{"formula": "ZrNi₃Zn₂(101̄0) surface", "sg": "P3̄m1", "case": "3.6 Å thick film", "xc": "HSE06", "remark": "doubtful: it includes the strain energy of another functional's geometry", "E_surf [J/m^2]": 1.70}
{"formula": "CoGaGe", "sg": "F-43m", "case": "(110) surface, 11.8 Å film", "xc": "r²SCAN", "average nearest-neighbor distance ⟨dNN⟩ [Å]": 2.392, "distance between the top and bottom atomic planes of the slab [Å]": 9.851, "shortest interatomic distance [Å]": 2.367}
{"formula": "Sr₂Cu₃AuSn₄", "sg": "P1", "xc": "WC", "density of states within about 0.4 eV of the Fermi energy [states/eV per atom]": 0.385}
{"formula": "Sc₃AgAl₃Ge₂", "sg": "P6̄2m", "xc": "HSE06", "density of states within about 0.2 eV of the Fermi energy [states/eV per atom]": 0.429}
{"formula": "TiNb₂Zn₆", "sg": "P6/mmm", "xc": "TM", "density of states within about 0.2 eV of the Fermi energy [states/eV per atom]": 0.540}
{"formula": "Zr₂Nb₃MoN₆", "sg": "Amm2", "xc": "PBEsol", "average volume per atom [A^3/atom]": 10.7}
{"formula": "InPO4", "sg": "I41/amd", "case": "Ti substituting for In, 1 in 8", "xc": "r2SCAN-L", "net spin magnetic moment per cell [μB]": 1, "largest atomic spin magnetic moment [μB]": 0.903}
{"formula": "Pb4S2SeTe", "sg": "P-1", "case": "As substituting for Te, 1 in 4", "xc": "PBEsol", "substitutional energy [eV]": 1.20}
{"formula": "Pd2AgSn", "sg": "C2/m", "xc": "r²SCAN", "remark": "doubtful: the average over energy may be far from the value at the Fermi level itself, and can even change the other way", "density of states within about 0.4 eV of the Fermi energy [states/eV per atom]": 0.434}
{"formula": "InAl₅As₆", "sg": "C2", "case": "neutral arsenic vacancy (next to 4 Al), supercell size: 48 atoms", "xc": "r²SCAN", "net spin magnetic moment per cell [μB]": 1, "largest atomic spin magnetic moment [μB]": 0.094}
{"formula": "lead monoselenide(112̄0) surface", "sg": "P6₃/mmc", "case": "6.3 Å thick film", "xc": "r²SCAN", "E_surf [J/m^2]": 0.52}
{"formula": "lanthanum pyrosilicate", "sg": "P1", "case": "sulfur-on-oxygen substitution (site 1 of 14), 1 of 28 replaced", "xc": "r²SCAN", "remark": "doubtful: the cell isn't fully relaxed", "substitutional energy [eV]": 3.44}
{"formula": "Ta₃B₄", "sg": "Immm", "case": "iron-on-tantalum substitution (7-fold site), 1 of 15 replaced", "xc": "r²SCAN", "lattice parameter along the a axis [Å]": 3.116, "b-axis length [Å]": 3.280, "c lattice constant [Å]": 13.96, "average of the 7 shortest interatomic distances from the doping site [Å]": 2.361, "lattice volume change on a per-atom basis [%]": -1.036}
{"formula": "Ga14Se7BiTe13", "sg": "P1", "xc": "MS-PBEl", "remark": "doubtful", "largest atomic spin magnetic moment [μB]": 0.037}
{"formula": "La8Sn5Te", "sg": "I-4", "case": "neutral Sn vacancy (site 2 of 2), 28-atom cell", "xc": "LDA", "density of states within about 0.4 eV of the Fermi energy [states/eV per atom]": 0.934}
{"formula": "YIn₆GaN₈", "sg": "P4̄2m", "case": "neutral interstitial lithium atom, supercell size: 32 atoms, reference: pure elements", "xc": "mBEEF", "remark": "doubtful: it includes the strain energy of another functional's geometry", "formation enthalpy [eV]": -0.04}